Calculated properties

r2SCAN+SOC run on CuGePSe in R3m finished: density of states within about 0.2 eV of the Fermi level = 0.130 states/eV per atom
vdW-DF2 run on RuGeSi in P4/nmm, (001)-oriented surface, film thickness 5.4 Å finished: density of states within about 0.2 eV of the Fermi level = 0.517 states/eV per atom
DFT-PBEsol run on Y4ZnC2Bi in P-6m2, (11-20) surface, 7.2 Å film finished: density of states within about 0.2 eV of the Fermi level = 0.369 states/eV per atom
rev-vdW-DF2 run on Ta2ZrHfSi2 in I4mm, (100)-oriented surface, film thickness 9.5 Å finished: density of states within about 0.2 eV of the Fermi level = 0.882 states/eV per atom